Simulation summary

Crystal; Case; Functional; Remark; Result
OH-terminated amorphous Al2O3 (7.2 OH nm⁻²); "C atom (bonded to 2 H, N and C; one of 4 alike) of intact adsorbed Hf(NEtMe)4, 0.45 nm⁻² coverage"; r²SCAN on r²SCAN+rVV10 geometries; "one small patch, and a learned potential made the glass; the surface is metastable, as it has a lower form; at best metastable, as a reacted form is lower"; "Q_Bader of C (ground state) 0.29 e; Bader charge of C with the core hole (hole charge included) -0.80 e; Bader electron gain ΔN of the adsorbate in response to core ionization (overestimates the transferred charge) 0.09; peak-to-peak variation of the initial-state carbon 1s shift among like atoms 0.44 eV"
bare monoclinic HfO2(-111); "C atom (bonded to 3 H and N; one of 2 alike) of intact adsorbed HNMe2, coverage 0.76 per nm²"; r²SCAN on r²SCAN+rVV10 geometries; -; "Q_Bader of C (ground state) 0.33 e; Bader charge of C with the core hole (hole charge included) -0.79 e; Bader electron gain ΔN of the adsorbate in response to core ionization (overestimates the transferred charge) 0.11; peak-to-peak variation of the initial-state carbon 1s shift among like atoms 0.20 eV"
bare Cu(100); "C atom (bonded to 3 H and N; one of 4 alike) of intact adsorbed SiMe2(NMe2)2, coverage 0.99 per nm²"; r²SCAN on r²SCAN+rVV10 geometries; -; Q_Bader of C (ground state) 0.26 e
(10-10)-oriented AlN whose outermost Al atoms each carry one OH and whose outermost N atoms each carry one H; "C atom (in C2H6In; bonded to 3 H and In; one of 2 alike) of the adsorbed product of the step O-H* + InMe3 → O-InMe2* + CH4, 1.08 nm⁻² coverage"; r²SCAN on r²SCAN+rVV10 geometries; "the surface is metastable, as it has a lower form; the product may have lower forms"; "Q_Bader of C (ground state) -0.35 e; Bader charge of C with the core hole (hole charge included) -1.20 e; Bader electron gain ΔN of the adsorbate in response to core ionization (overestimates the transferred charge) 0.13"
Si(100)-(2×1), with one NH2 and one H on each dimer, and every NH2 on the same side of the row; "C atom (bonded to 3 H and N; one of 8 alike) of intact adsorbed Zr(NMe2)4, coverage 0.85 per nm²"; r²SCAN on r²SCAN+rVV10 geometries; -; "Q_Bader of C (ground state) 0.41 e; Bader charge of C with the core hole (hole charge included) -0.74 e; Bader electron gain ΔN of the adsorbate in response to core ionization (overestimates the transferred charge) 0.10; peak-to-peak variation of the initial-state carbon 1s shift among like atoms 0.37 eV"
OH-terminated α-cristobalite SiO2(101) bearing 4.9 single Si–OH groups per square nanometer; "C atom (in C5O5W; bonded to O and W; C-O 1.15 Å, C-W 1.96 Å) of the adsorbed product of the step W(CO)6 → W(CO)5* + CO, 0.61 nm⁻² coverage"; r²SCAN on r²SCAN+rVV10 geometries; the product may have lower forms; "Q_Bader of C (ground state) 0.80 e; Bader charge of C with the core hole (hole charge included) 0.23 e; Bader electron gain ΔN of the adsorbate in response to core ionization (overestimates the transferred charge) 0.08"
Mo(110) surface with a 1/2 ML (2×1) oxygen overlayer in threefold sites; "C atom (bonded to 2 H, O and C; C-O 1.44 Å, C-C 1.51 Å; one of 2 alike) of intact adsorbed Si(OEt)4, 0.89 nm⁻² coverage"; r²SCAN on r²SCAN+rVV10 geometries; at best metastable, as a reacted form is lower; Q_Bader of C (ground state) 0.46 e